Calculations on Ni₄PdZn₅ [P4/mmm] with HISS yield a near-Fermi-level density of states (DOS, window half-width ≈ 0.2 eV) of 0.212 states/eV per atom.
Calculations on BaMnP [P4/nmm] with HSEsol (remark: doubtful: it relaxed to a cell whose proportions differ from the given one's by over 8%) yield an atomic volume of 28.0 Å³ per atom.